Computed values

B at the Σ13(510)[001] symmetric tilt GB in bcc Mo, at interstitial sites, 3.95 atoms nm⁻² of solute / r2SCAN meta-GGA / shortest B-Mo distance 2.32 Å / Bader charge of the B solute -1.09 e / expansion normal to the boundary, relative to the clean one 0.12 Å